Simulation summary

At the r2SCAN+D4 level, S6O18 [P-1] shows a lattice energy UL of 120.8 kJ mol⁻¹.